Simulation summary

r2SCANh predicts that triclinic Cu16ZnGa15Se16S15At (P1) has a computed band gap of 1.58 eV.
DD-RSH-CAM predicts that geikielite (magnesium metatitanate) has a computed band gap of 6.77 eV. Experiment gives MgTiO3 (R-3) a band gap of 3.7 eV (geikielite).
r²SCAN predicts that hexagonal Fe6GeTe3 (P63/m) has a computed band gap of 0.00 eV.
HSE predicts that rhombohedral Be2GeO4 (R-3) has a computed band gap of 6.25 eV.
HSE gives rhombohedral Ca2MgSnTe4 (R-3m) a computed band gap of 1.81 eV.
r²SCAN predicts that MgNiPdIn (F-43m) has a computed band gap of 0.00 eV.
HSE predicts that orthorhombic B5C2N5 (Pmma) has a computed band gap of 2.42 eV.
r2SCANh predicts that triclinic LiLa7Ta7IO32 (P1) has a computed band gap of 4.47 eV.